DFT results

Rh$_{2}$Sn$_{3}$Pb in Fmm2
functional: PET-OMat-S (machine-learned potential)
lowest optical phonon frequency at Γ (imaginary shown as negative): 66.13 1/cm

HgCd$_{4}$Se$_{2}$Te$_{3}$ in R3m
functional: Stillinger-Weber (force field)
lowest optical phonon frequency at Γ (imaginary shown as negative): 29.57 1/cm

SrSc2ZrO6 in P4/mmm
functional: MACE-MPA-0 (machine-learned potential)
lowest optical phonon frequency at Γ (imaginary shown as negative): -247.0 1/cm

RbTl$_{2}$TaSe$_{4}$ in I$\bar{4}$2m
functional: GAM
lowest optical phonon frequency at Γ (imaginary shown as negative): 19.77 1/cm

Cd$_{5}$Zn$_{2}$S$_{6}$Se in R3m
functional: Stillinger-Weber (force field)
lowest optical phonon frequency at Γ (imaginary shown as negative): 37.29 1/cm

ScAlSi$_{2}$ in P$\bar{3}$m1
functional: DFT (PBEsol)
lowest optical phonon frequency at Γ (imaginary shown as negative): 114.5 1/cm

C$_{8}$H$_{7}$BrO$_{2}$Ru in P$\bar{1}$, P = 6 GPa
functional: PET-MAD-S 1.6+D3(BJ) (machine-learned potential)
lowest optical phonon frequency at Γ (imaginary shown as negative): 63.62 1/cm

CoNi$_{2}$Zn in P4/mmm
functional: r2SCAN+rVV10
remark: doubtful: it relaxed to a cell whose proportions differ from the given one's by over 8%
lowest optical phonon frequency at Γ (imaginary shown as negative): 175.4 1/cm